Simulation summary

Pb3Ge2Te5 in R-3m | PBEsol | hole mass (harmonic mean over directions): 0.103 m_e
CoPt2Fe9 in P4/mmm, #123 | PET-OMat-S (machine-learned potential) | energy of formation: -0.06 eV per atom
ordered Cd0.5Zn0.5O in R3m, #160, -1% isotropic strain within the (0001) plane | PET-OMat-S (machine-learned potential) | volume: 14.4 Å³ per atom
WTaCN in R3m, #160 | PET-MAD-S 1.6 (machine-learned potential) | elastic constant C44: 87.93 GPa
PbZrO2Se in P4/mmm, at 5 GPa | PBE | hole mass (harmonic mean over directions): 0.170 m_e
ordered Hf0.25Zr0.25Ti0.5Si0.5Ge0.5 in Pm, #6 | r²SCAN | shortest distance from Ti to its first shell of neighbours: 2.573 Å | longest distance from Ti to its first shell of neighbours: 2.908 Å
ZnMg2O3 in Immm, #71, +3% isotropic strain within the (001) plane | PBEsol | static permittivity: 17.2
In2AsP in P-4m2, -1.2% biaxial strain in the (001) plane | PET-OMAD-S (machine-learned potential) | volume: 26.5 Å³ per atom